Within PBEsol ΔSCF on r²SCAN geometries, P on N's site in beta-Si3N4 (space group P63/m) (charge +2, on the N site with 3 Si at 1.73 Å, atom: N with 1 P at 1.85 Å and 3 Si at 1.92 Å, 1.8 Å from the defect) (remark: such values missed their lab check) is found to have a N 1s binding energy shift with respect to the corresponding site in the pristine bulk of 3.07 eV and a ΔEB(N 1s) relative to the perfect-crystal N site average of 2.79 eV. An O atom (neighbours Ga at 1.85 Å (which has 4 O), In at 2.11 Å (5 O), In at 2.13 Å (5 O); 2.42 Å from the defect) at an O vacancy (charge +2; the missing O was bonded to 1 In, 1 Ga and 2 Zn; nearest metals Ga at 2.2 Å, In at 2.4 Å, Zn at 2.7 Å, Zn at 2.9 Å and Ga at 3.3 Å) in amorphous InGaZnO4 (cooled at 270 K/ps) was studied in r2SCAN (remark: such values missed their lab check; a learned potential made the glass), where its oxygen-17 quadrupolar coupling C_Q equals 6.55 MHz and its quadrupolar asymmetry parameter ηQ equals 0.37.